Simulation summary

crystal	symmetry	functional	result
NbSiC2	P3m1	DFT-r2SCAN	minimum optical phonon frequency ω$_{min}$ at the Γ point (imaginary modes negative) 87.32 cm⁻¹
Sr$_2$HfPbO$_6$	Fm-3m	DFT-PBEsol	minimum optical phonon frequency ω$_{min}$ at the Γ point (imaginary modes negative) -186.2 cm⁻¹; mean clamped-ion dielectric constant 4.726; direction-averaged n(0) 2.174; double refraction (n$_e$ − n$_o$) 0.000